DFT results

rhombohedral In2Ga5PSb6 (space group R3m, rhombohedral), +2.4% uniaxial strain along [0001]; DFT (r2SCAN); unit-cell edge length a 4.337 Å; lattice parameter c 76.80 Å; ρ 5.334 g/cm³; average nearest-neighbor distance 2.646 Å; smallest first-neighbour distance of indium 2.765 Å; maximum first-shell In–neighbour separation r_max 2.863 Å
hexagonal W3GaC2 (space group P63/mmc, hexagonal), at 8 GPa; DFT (r2SCAN); ΔV/V_0 -2.811 %